{"compound": "carbon", "space_group": "Fd-3m, cubic", "system": "point defect W_C, q = +2, W displaced from the lattice site after relaxation", "method": "DFT (r2SCAN)", "displacement of W from the lattice site [Å]": 0.53}